DFT results

When RbSrSb (P4/nmm) is calculated with PET-OMAD-S (machine-learned potential), the shear modulus (VRH average) is 6.73 GPa, the polycrystalline Young's modulus (Hill) is 17.71 GPa, the elastic stiffness c11 is 29.60 GPa, the elastic stiffness c12 is 3.67 GPa, the elastic stiffness c13 is 12.93 GPa and the elastic stiffness c33 is 26.65 GPa. We ran EAM (force field) on FeCo4Pd3Pt2 (Pmmm) and found that its shear modulus (VRH average) is 63.93 GPa, its polycrystalline Young's modulus (Hill) is 173.5 GPa, its highest Γ-point phonon frequency of the simulation cell is 254.0 cm-1, its E_mix (ref. FeCo4Pt5 and FeCo4Pd5, both Pmmm) is 8.350 meV atom⁻¹, its Poisson's ratio (Voigt–Reuss–Hill average) is 0.357 and its polycrystalline longitudinal sound velocity is 4.744 km s⁻¹. When CoMoAs2 (P63/mmc) is calculated with MACE-MPA-0 (machine-learned potential), the shear modulus (VRH average) is 88.63 GPa, the polycrystalline Young's modulus (Hill) is 228.4 GPa, the elastic stiffness c11 is 248.0 GPa, the elastic stiffness c12 is 116.3 GPa, the elastic stiffness c13 is 144.9 GPa and the elastic stiffness c33 is 347.7 GPa. When Mg2Ge3O8 (P63mc) is calculated with PBEsol, the shear modulus (VRH average) is 71.70 GPa, the polycrystalline Young's modulus (Hill) is 185.9 GPa, the elastic stiffness c11 is 323.1 GPa and the elastic stiffness c12 is 126.4 GPa.